DFT results

Within PBEsol molecular dynamics, one impact of a neutral 25 eV Ar atom on fluorinated (-111) surface of monoclinic HfO2 with 18.3 fluorine atoms per square nanometer (incident along the normal, aimed at a point 0.1 Å from the highest atom, which is F, on a line that passes 0.08 Å from F 1.8 Å above the top and 0.69 Å from Hf at the top, slab at 0 K) (remark: not checked against measurements; one trajectory, not a mean) is found to have a kinetic energy Ek of Ar after scattering from the surface of 0.61 eV and an E_f/Ei of the scattered Ar of 2.5 %. Within PBEsol molecular dynamics, one impact of a neutral 14 eV Ar atom on graphite(0001) surface (polar angle of incidence 60°, impact parameters of 1.38 Å and 1.31 Å with respect to two first-layer C atoms, surface temperature 0 K) (remark: not checked against measurements; one trajectory, not a mean) is found to have a kinetic energy Ek of Ar after scattering from the surface of 9.61 eV and an E_f/Ei of the scattered Ar of 68.6 %. One impact of a neutral 50 eV Ar atom on bare Si(100), with buckled dimers (p(2×2)) (incident along the normal, on a line that passes 1.79 Å from Si at the top and 0.84 Å from Si 1.4 Å below the top, slab at 0 K) was studied in r²SCAN molecular dynamics (remark: not checked against measurements; one trajectory, not a mean), where its kinetic energy Ek of Ar after scattering from the surface equals 3.41 eV, its E_f/Ei of the scattered Ar equals 6.8 %, its Ar reflection angle (from the surface normal) equals 39 deg and its angular deflection of the scattered argon from its initial direction equals 141 deg.